Simulation summary

| formula | space group | case | theory | remark | result |
|---|---|---|---|---|---|
| WGeSi | I4mm | Al substituting for Si, 1 in 9 | DFT (PBE) | - | near-Fermi-level density of states (DOS, window half-width ≈ 0.4 eV) 0.226 states/eV per atom |
| hafnium zirconium titanium nitride (HfZrTi4N6) | P-1 | neutral O interstitial, 24-atom supercell | DFT (PBEsol) | doubtful: it relaxed to a cell whose proportions differ from the given one's by over 8% | near-Fermi-level density of states (DOS, window half-width ≈ 0.4 eV) 0.353 states/eV per atom |
| Ti-Co-Pt-Al compound TiCoPtAl | Pmmm | - | DFT (r2SCAN) | - | near-Fermi-level density of states (DOS, window half-width ≈ 0.4 eV) 0.873 states/eV per atom |
| LTO La2CuO4 | - | N atom occupying an O lattice site (6-fold site), 12.5% N doping | r2SCAN+SOC | - | near-Fermi-level density of states (DOS, window half-width ≈ 0.4 eV) 0.225 states/eV per atom |
| copper gallium sulfide (CuGaS2) | P3m1 | -4.5% biaxial strain in the (0001) plane | DFT (PBE) | doubtful: the average over energy may be far from the value at the Fermi level itself, and can even change the other way | near-Fermi-level density of states (DOS, window half-width ≈ 0.4 eV) 0.132 states/eV per atom |
| tantalum phosphide (TaP2) | I4/mmm | neutral B interstitial, 27-atom supercell | WC | - | near-Fermi-level density of states (DOS, window half-width ≈ 0.4 eV) 0.370 states/eV per atom |
| N6 Nb1 Ta1 Ti2 V2 | C2 | - | rSCAN | - | near-Fermi-level density of states (DOS, window half-width ≈ 0.4 eV) 0.533 states/eV per atom |
| titanium tantalum silicide (TiTaSi4) | P2_1/m | - | rSCAN | - | near-Fermi-level density of states (DOS, window half-width ≈ 0.4 eV) 0.381 states/eV per atom |
| titanium telluride (Ti5Te4) | I4/m | neutral Te antisite on the Ti site (12-fold site), 27-atom supercell | DFT (PBE) | - | near-Fermi-level density of states (DOS, window half-width ≈ 0.4 eV) 0.877 states/eV per atom |
| Ge3 Si2 Sn1 | P3m1 | neutral Ge vacancy (next to 1 Si and 3 Sn), 24-atom supercell | DFT (PBEsol) | - | near-Fermi-level density of states (DOS, window half-width ≈ 0.4 eV) 0.241 states/eV per atom |
| SnSi7 | P3m1 | neutral Sn vacancy, 32-atom cell | DFT (LDA) | - | near-Fermi-level density of states (DOS, window half-width ≈ 0.4 eV) 0.213 states/eV per atom |
| Zr2CS MAX phase | P63/mmc | - | DFT (r2SCAN) | - | near-Fermi-level density of states (DOS, window half-width ≈ 0.4 eV) 0.234 states/eV per atom |
| Li-Pb-In compound Li2PbIn | P4/mmm | neutral B interstitial, 32-atom supercell | DFT (PBE) | - | near-Fermi-level density of states (DOS, window half-width ≈ 0.4 eV) 0.337 states/eV per atom |
| Ru-Rh-Al compound Ru2RhAl3 | P-3m1 | - | rVV10 | doubtful | near-Fermi-level density of states (DOS, window half-width ≈ 0.4 eV) 0.521 states/eV per atom |
| WMo3 | R-3m | neutral Mo-on-W antisite, 32-atom cell | DFT (PBEsol) | - | near-Fermi-level density of states (DOS, window half-width ≈ 0.4 eV) 0.609 states/eV per atom |
| titanium tungsten aluminum carbide (Ti3W3Al2C4) | P-3m1 | Fe atom occupying an Al lattice site, 25% Fe doping | DFT (r2SCAN) | - | near-Fermi-level density of states (DOS, window half-width ≈ 0.4 eV) 0.359 states/eV per atom; spin polarisation of the electronic states near the Fermi level -0.78 %; total magnetization of the cell 2.093 Bohr magnetons; maximum local spin moment 2.697 Bohr magnetons |
| WC-type TaC | P-6m2 | Mo atom occupying a Ta lattice site, 1-in-18 replacement | vdW-DF | - | near-Fermi-level density of states (DOS, window half-width ≈ 0.4 eV) 0.687 states/eV per atom |
| Pt1 S1 Se3 Sn1 | P3m1 | neutral Sn antisite on the Se site (site 3 of 3), 24-atom supercell | DFT (r2SCAN) | - | near-Fermi-level density of states (DOS, window half-width ≈ 0.4 eV) 0.292 states/eV per atom |
| Bi1 Ca6 N2 Si1 | Fm-3m | - | DFT (LDA) | - | near-Fermi-level density of states (DOS, window half-width ≈ 0.4 eV) 0.515 states/eV per atom |
| C2 Si1 W1 | P3m1 | neutral W antisite on the Si site (site 1 of 2), 32-atom supercell | revTPSS | - | near-Fermi-level density of states (DOS, window half-width ≈ 0.4 eV) 0.340 states/eV per atom |
| Cd-Ni-Zn compound Cd2Ni5Zn5 | P-3m1 | - | PBE+rVV10L | - | near-Fermi-level density of states (DOS, window half-width ≈ 0.4 eV) 0.638 states/eV per atom |
| S2 Se1 Sn2 Te1 | P3m1 | Ga atom occupying a Sn lattice site (next to 3 S and 3 Te), 25% Ga-doped, at a (0001) biaxial strain of +1% (ordered structure's axes) | PBE+D3(BJ) | - | near-Fermi-level density of states (DOS, window half-width ≈ 0.4 eV) 0.253 states/eV per atom |
| CaFeOS | P63mc | neutral Fe vacancy, 32-atom cell | r2SCAN+rVV10 | not the ground state | near-Fermi-level density of states (DOS, window half-width ≈ 0.4 eV) 0.252 states/eV per atom; spin polarisation of the electronic states near the Fermi level -97.13 %; total magnetization of the cell 30 Bohr magnetons; maximum local spin moment 3.269 Bohr magnetons |
| ordered Si0.125Ge0.875 | Cm | neutral Si vacancy, 32-atom supercell | DFT (PBE) | - | near-Fermi-level density of states (DOS, window half-width ≈ 0.4 eV) 0.146 states/eV per atom |
| NbMoN2 | P-6m2 | - | DFT (PBEsol) | - | near-Fermi-level density of states (DOS, window half-width ≈ 0.4 eV) 0.542 states/eV per atom |
| antifluorite Mg2Sn | Fm-3m | neutral Mg vacancy, 24-atom cell | r2SCAN+SOC | doubtful | near-Fermi-level density of states (DOS, window half-width ≈ 0.4 eV) 0.226 states/eV per atom |
| ordered TiGa0.25Al0.75 | Pmmm | Nb atom occupying a Ti lattice site, 1-in-16 replacement | AM05 | - | near-Fermi-level density of states (DOS, window half-width ≈ 0.4 eV) 0.843 states/eV per atom |
| vanadium niobium carbide (VNbC2) | P-6m2 | - | DFT (r2SCAN) | - | near-Fermi-level density of states (DOS, window half-width ≈ 0.4 eV) 0.518 states/eV per atom; spin polarisation of the electronic states near the Fermi level 11.67 %; maximum local spin moment 0.635 Bohr magnetons |
| barium tantalum tin oxide (Ba2TaSnO6) | P4/mmm | - | SCAN | - | near-Fermi-level density of states (DOS, window half-width ≈ 0.4 eV) 0.135 states/eV per atom |
| NaFe4Sb12 | Im-3 | neutral Sb vacancy, 34-atom cell | DFT (PBEsol) | - | near-Fermi-level density of states (DOS, window half-width ≈ 0.4 eV) 0.754 states/eV per atom; spin polarisation of the electronic states near the Fermi level -26.90 %; total magnetization of the cell 3.108 Bohr magnetons; maximum local spin moment 0.970 Bohr magnetons |
| C1 N2 Nb2 W1 | Amm2 | neutral W vacancy, 30-atom supercell | RPBE | - | near-Fermi-level density of states (DOS, window half-width ≈ 0.4 eV) 0.321 states/eV per atom |
| Mo | Im-3m | Fe substituting for Mo, 12.5% Fe | DFT (PBEsol) | - | near-Fermi-level density of states (DOS, window half-width ≈ 0.4 eV) 0.770 states/eV per atom; spin polarisation of the electronic states near the Fermi level 8.66 %; total magnetization of the cell 2.15 Bohr magnetons; maximum local spin moment 2.303 Bohr magnetons |